DFT results

- Cd5HgSeTe5 (P3m1), Ga_Hg, site fraction 1/4: MACE-MPA-0+D3(BJ) (machine-learned potential) substitutional energy 0.01 eV
- Ga4Al2PSb5 (P3m1), Mg substituting for Ga (site 4 of 4), 1 in 12: DFT (LDA) (remark: doubtful: it includes the strain energy of another functional's geometry) substitutional energy 0.21 eV
- fcc rhodium, Mn_Rh, site fraction 1/27: BEEF-vdW (remark: doubtful: it includes the strain energy of another functional's geometry) substitutional energy -0.68 eV
- ZrTaSe4 (P-3m1), Bi_Se (next to 3 Ta), site fraction 1/16: PET-OMat-S (machine-learned potential) (remark: doubtful: it includes the strain energy of another functional's geometry) substitutional energy 1.86 eV
- Y6As2PS3 (P-1), Se_S (site 2 of 2), site fraction 1/9: DFT-r2SCAN substitutional energy 0.48 eV
- molybdenum phosphide (P3m1), Bi_Mo, site fraction 1/18: WC (remark: doubtful: it includes the strain energy of another functional's geometry) substitutional energy 5.82 eV
- beryllium telluride (F-43m), Fe_Be, site fraction 1/16: DFT-PBEsol substitutional energy 1.87 eV
- LaCr2Si2C (P4/mmm), Sb_Cr, site fraction 1/8: DFT-PBEsol substitutional energy 4.18 eV